Computed values

LAK on r²SCAN geometries run on β-Ga2O3:Lu (C2/m, [Lu] = 6.3×10²⁰ cm⁻³, on 1.67% of Ga sites), periodic array of neutral dopants, site beside 6 O, at the undoped r2SCAN lattice, no spin-orbit coupling (remark: not checked against measurements) finished: energy shift of the top of the valence band on doping, with the cores of the host atoms lined up = -0.008 eV, valence-band-edge spectral weight after doping = 99 %, atom-projected weight of Lu at the valence band edge E_V = 0.1 %, E_C(doped) − E_C(undoped) with the host cores aligned = 0.056 eV, remaining spectral weight at the bottom of the conduction band = 98 %, CBM weight on Lu = 0.5 %
r2SCAN run on c-BN:Ge (F-43m) with Ge_B on 3.12% of B sites, 2.7×10²¹ cm⁻³, periodic array of neutral dopants, at the undoped r2SCAN lattice, no spin-orbit coupling (remark: not checked against measurements) finished: energy shift of the top of the valence band on doping, with the cores of the host atoms lined up = -0.078 eV, valence-band-edge spectral weight after doping = 98 %, atom-projected weight of Ge at the valence band edge E_V = 0.9 %, E_C(doped) − E_C(undoped) with the host cores aligned = -0.233 eV, remaining spectral weight at the bottom of the conduction band = 98 %, CBM weight on Ge = 9.7 %
LAK on r²SCAN geometries run on P42/mnm SnO2 with [Mn_Sn] = 1.1×10²¹ cm⁻³ (4.17% of Sn sites), periodic array of neutral dopants, at the undoped r2SCAN lattice, no spin-orbit coupling (remark: not checked against measurements) finished: energy shift of the top of the valence band on doping, with the cores of the host atoms lined up = 0.070 eV, valence-band-edge spectral weight after doping = 95 %, atom-projected weight of Mn at the valence band edge E_V = 0.0 %, VBM spin splitting (minority − majority) = 0.028 eV
LAK on r²SCAN+rVV10 geometries run on 2H-MoSe2:C (P63/mmc, [C] = 6.7×10²⁰ cm⁻³, 2.08% of Se sites), bulk layered crystal, periodic array of neutral dopants, at the undoped r2SCAN+rVV10 lattice, no spin-orbit coupling (remark: not checked against measurements) finished: energy shift of the top of the valence band on doping, with the cores of the host atoms lined up = -0.136 eV, valence-band-edge spectral weight after doping = 80 %, atom-projected weight of C at the valence band edge E_V = 2.8 %, E_C(doped) − E_C(undoped) with the host cores aligned = -0.006 eV, remaining spectral weight at the bottom of the conduction band = 91 %, CBM weight on C = 1.5 %
TASK on r²SCAN geometries run on Ge (Fd-3m) with Zn on 1.56% of the Ge sites (6.8×10²⁰ cm⁻³), periodic array of neutral dopants, at the undoped r2SCAN lattice, no spin-orbit coupling, conduction band edge taken at L (remark: not checked against measurements) finished: energy shift of the top of the valence band on doping, with the cores of the host atoms lined up = 0.219 eV, valence-band-edge spectral weight after doping = 91 %, atom-projected weight of Zn at the valence band edge E_V = 3.9 %, E_C(doped) − E_C(undoped) with the host cores aligned = 0.097 eV, remaining spectral weight at the bottom of the conduction band = 96 %, CBM weight on Zn = 0.5 %
HSE06 on r²SCAN geometries run on α-Ga2O3 (R-3c) with Ge on 6.25% of the Ga sites (2.6×10²¹ cm⁻³), periodic array of neutral dopants, at the undoped r2SCAN lattice, no spin-orbit coupling (remark: not checked against measurements) finished: energy shift of the top of the valence band on doping, with the cores of the host atoms lined up = -0.080 eV, valence-band-edge spectral weight after doping = 97 %, atom-projected weight of Ge at the valence band edge E_V = 0.1 %, E_C(doped) − E_C(undoped) with the host cores aligned = -0.487 eV, remaining spectral weight at the bottom of the conduction band = 97 %, CBM weight on Ge = 7.5 %
HSE06 on r²SCAN geometries run on P63mc ZnO containing 1.2×10²¹ cm⁻³ of As_Zn substitutional defects (2.78% of Zn sites), periodic array of neutral dopants, at the undoped r2SCAN lattice, site symmetry m, no spin-orbit coupling (remark: not checked against measurements; another form is close in energy, and other methods may prefer it) finished: energy shift of the top of the valence band on doping, with the cores of the host atoms lined up = -0.003 eV, valence-band-edge spectral weight after doping = 80 %, atom-projected weight of As at the valence band edge E_V = 0.1 %, E_C(doped) − E_C(undoped) with the host cores aligned = 0.115 eV, remaining spectral weight at the bottom of the conduction band = 84 %, CBM weight on As = 4.9 %
r2SCAN run on P63mc AlN containing 1.3×10²¹ cm⁻³ of B_Al substitutional defects (2.78% of Al sites), periodic array of neutral dopants, at the undoped r2SCAN lattice, no spin-orbit coupling (remark: not checked against measurements) finished: energy shift of the top of the valence band on doping, with the cores of the host atoms lined up = 0.066 eV, valence-band-edge spectral weight after doping = 98 %, atom-projected weight of B at the valence band edge E_V = 0.3 %, E_C(doped) − E_C(undoped) with the host cores aligned = -0.063 eV, remaining spectral weight at the bottom of the conduction band = 94 %, CBM weight on B = 2.3 %
LAK on r²SCAN geometries run on Mg-doped GaAlAs2 (P-4m2, 6.25% of Al sites substituted, 6.8×10²⁰ cm⁻³), ordered alloy, periodic array of neutral dopants, at the undoped r2SCAN lattice, no spin-orbit coupling (remark: not checked against measurements) finished: energy shift of the top of the valence band on doping, with the cores of the host atoms lined up = 0.072 eV, valence-band-edge spectral weight after doping = 97 %, atom-projected weight of Mg at the valence band edge E_V = 0.6 %, E_C(doped) − E_C(undoped) with the host cores aligned = 0.038 eV, remaining spectral weight at the bottom of the conduction band = 98 %, CBM weight on Mg = 0.1 %
TASK on r²SCAN geometries run on Ge-doped AlP (F-43m, 6.25% of Al sites substituted, 1.5×10²¹ cm⁻³), periodic array of neutral dopants, at the undoped r2SCAN lattice, no spin-orbit coupling (remark: not checked against measurements; its carriers are neither clearly free nor bound) finished: energy shift of the top of the valence band on doping, with the cores of the host atoms lined up = -0.035 eV, valence-band-edge spectral weight after doping = 99 %, atom-projected weight of Ge at the valence band edge E_V = 1.1 %, VBM spin splitting (minority − majority) = 0.027 eV, E_C(doped) − E_C(undoped) with the host cores aligned = -0.061 eV, remaining spectral weight at the bottom of the conduction band = 99 %
r2SCAN run on aluminum-doped cubic ZnS (space group F-43m), 3.12% Zn-site substitution, 8.0×10²⁰ cm⁻³, periodic array of neutral dopants, at the undoped r2SCAN lattice, no spin-orbit coupling (remark: not checked against measurements) finished: energy shift of the top of the valence band on doping, with the cores of the host atoms lined up = -0.068 eV, valence-band-edge spectral weight after doping = 97 %, atom-projected weight of Al at the valence band edge E_V = 0.1 %, E_C(doped) − E_C(undoped) with the host cores aligned = -0.060 eV, remaining spectral weight at the bottom of the conduction band = 100 %, CBM weight on Al = 1.5 %
HSE06 on r²SCAN geometries run on O-doped AlSb (F-43m, 5.4×10²⁰ cm⁻³, 3.12% of Sb sites substituted), periodic array of neutral dopants, at the undoped r2SCAN+rVV10 lattice, site symmetry 3m, no spin-orbit coupling (remark: not checked against measurements) finished: energy shift of the top of the valence band on doping, with the cores of the host atoms lined up = -0.043 eV, valence-band-edge spectral weight after doping = 76 %, atom-projected weight of O at the valence band edge E_V = 0.6 %, VBM spin splitting (minority − majority) = 0.027 eV, E_C(doped) − E_C(undoped) with the host cores aligned = 0.017 eV, remaining spectral weight at the bottom of the conduction band = 81 %
HSE06 on r²SCAN geometries run on Cd-doped AlSb (F-43m, 6.25% of Al sites substituted, 1.1×10²¹ cm⁻³), periodic array of neutral dopants, at the undoped r2SCAN+rVV10 lattice, no spin-orbit coupling (remark: not checked against measurements) finished: energy shift of the top of the valence band on doping, with the cores of the host atoms lined up = 0.168 eV, valence-band-edge spectral weight after doping = 91 %, atom-projected weight of Cd at the valence band edge E_V = 3.2 %, E_C(doped) − E_C(undoped) with the host cores aligned = 0.082 eV, remaining spectral weight at the bottom of the conduction band = 97 %, CBM weight on Cd = 2.3 %
r2SCAN run on C-doped AlAs (F-43m, 3.4×10²⁰ cm⁻³, 1.56% of As sites substituted), periodic array of neutral dopants, at the undoped r2SCAN lattice, no spin-orbit coupling (remark: not checked against measurements) finished: energy shift of the top of the valence band on doping, with the cores of the host atoms lined up = 0.033 eV, valence-band-edge spectral weight after doping = 99 %, atom-projected weight of C at the valence band edge E_V = 0.9 %, E_C(doped) − E_C(undoped) with the host cores aligned = 0.017 eV, remaining spectral weight at the bottom of the conduction band = 99 %, CBM weight on C = 0.5 %
r2SCAN run on InAs (F-43m) with Hf on 3.12% of the In sites (5.6×10²⁰ cm⁻³), periodic array of neutral dopants, at the undoped r2SCAN+rVV10 lattice, no spin-orbit coupling (remark: not checked against measurements; dopant states pin the Fermi level, so the carrier count is an estimate) finished: energy shift of the top of the valence band on doping, with the cores of the host atoms lined up = -0.122 eV, valence-band-edge spectral weight after doping = 91 %, atom-projected weight of Hf at the valence band edge E_V = 2.7 %, VBM spin splitting (minority − majority) = 0.004 eV, E_C(doped) − E_C(undoped) with the host cores aligned = 0.060 eV, remaining spectral weight at the bottom of the conduction band = 97 %
HSE06 on r²SCAN geometries run on P63mc AlN containing 1.3×10²¹ cm⁻³ of Si_Al substitutional defects (2.78% of Al sites), periodic array of neutral dopants, at the undoped r2SCAN lattice, site symmetry m, no spin-orbit coupling (remark: not checked against measurements; another form is close in energy, and other methods may prefer it) finished: energy shift of the top of the valence band on doping, with the cores of the host atoms lined up = -0.028 eV, valence-band-edge spectral weight after doping = 98 %, atom-projected weight of Si at the valence band edge E_V = 0.3 %, VBM spin splitting (minority − majority) = 0.011 eV, E_C(doped) − E_C(undoped) with the host cores aligned = -0.017 eV, remaining spectral weight at the bottom of the conduction band = 79 %